{"formula": "platinum oxide (PtO₂)", "case": "sheet, two layers, parallel, O over O", "xc": "PBE+D3(BJ)", "binding energy of the two layers [J/m²]": 0.265}
{"formula": "bismuth sulfide (Bi₂S₃)", "case": "sheet, two layers, turned 180°, S over S", "xc": "PBE+D3", "binding energy of the two layers [J/m²]": 0.201}
{"formula": "BiSbSe₂Te", "case": "sheet, two layers, parallel, Se over Se", "xc": "r2SCAN+D3(BJ)", "binding energy of the two layers [J/m²]": 0.183}
{"formula": "ordered GaTe₀.₅Se₀.₅", "case": "sheet, two layers, turned 180°, Se over Ga", "xc": "PBE+D3(BJ)", "binding energy of the two layers [J/m²]": 0.297}
{"formula": "indium selenide (InSe)", "case": "sheet, two layers, turned 180°, Se over In", "xc": "PBE+D3(BJ)", "binding energy of the two layers [J/m²]": 0.294}
{"formula": "lead bismuth telluride (PbBi₂Te₄)", "case": "sheet, two layers, parallel, Te over a deeper Te", "xc": "rev-vdW-DF2", "binding energy of the two layers [J/m²]": 0.330}
{"formula": "Zn₂AsBr", "case": "sheet, two layers, parallel, Br over Zn", "xc": "PBE+D3(BJ)", "binding energy of the two layers [J/m²]": 0.287}
{"formula": "Sb₂Se₃", "case": "sheet, two layers, turned 180°, Se over Se", "xc": "PBE+D3(BJ)", "binding energy of the two layers [J/m²]": 0.225}
{"formula": "WSSe", "case": "sheet, two layers, parallel, Se over a hollow", "xc": "PET-OMat-S+D3(BJ) (machine-learned potential)", "binding energy of the two layers [J/m²]": 0.535}
{"formula": "ScSbSe₂Te", "case": "sheet, two layers, parallel, Te over a deeper Se", "xc": "MACE-MPA-0+D3(BJ) (machine-learned potential)", "binding energy of the two layers [J/m²]": 0.501}
{"formula": "MoSTe", "case": "sheet, two layers, parallel, S over a hollow", "xc": "LDA", "binding energy of the two layers [J/m²]": 0.213}
{"formula": "ordered In₀.₅Ga₀.₅S", "case": "sheet, two layers, turned 180°, S over In", "xc": "PET-OMat-S+D3(BJ) (machine-learned potential)", "binding energy of the two layers [J/m²]": 0.292}
{"formula": "tin zinc selenide (SnZnSe₂)", "case": "sheet, two layers, parallel, Se over a hollow", "xc": "PET-OMAD-S+D3(BJ) (machine-learned potential)", "binding energy of the two layers [J/m²]": 0.536}
{"formula": "indium telluride (InTe)", "case": "sheet, two layers, turned 180°, Te over Te", "xc": "PET-MAD-S 1.6+D3(BJ) (machine-learned potential)", "binding energy of the two layers [J/m²]": 0.164}
{"formula": "MoSe2", "case": "sheet, two layers, parallel, Se over a hollow", "xc": "rev-vdW-DF2", "remark": "doubtful", "binding energy of the two layers [J/m²]": 0.358}
{"formula": "lead iodide (PbI₂)", "case": "sheet, two layers, parallel, I over I", "xc": "PBE+D3(BJ)", "binding energy of the two layers [J/m²]": 0.118}